Simulation summary

crystal	method	remark	base-10 logarithm of the forward reaction rate constant in s⁻¹ at 200 °C	base-10 logarithm of the forward reaction rate constant in s⁻¹ at 300 °C	base-10 logarithm of the forward reaction rate constant in s⁻¹ at 400 °C	300 °C reverse rate constant per site at unit coverages, log10(k/s⁻¹)
the reaction AlH(N(CH3)3)* → AlH* + N(CH3)3* on Mo(110)	harmonic transition-state theory on r²SCAN+rVV10//rev-vdW-DF2	the same calculation in rev-vdW-DF2 missed its lab check on barriers	-1.0	1.5	3.2	5.5